{"formula": "diamond cubic silicon", "case": "Au(Si)-O(i), net charge 0, electron spin 1/2, roughly Cs local symmetry", "xc": "PBEsol on HSE06 geometries", "sum of Au atomic spin populations [electrons]": 0.14, "sum of O atomic spin populations [electrons]": 0.00, "sum of Si atomic spin populations [electrons]": 0.86}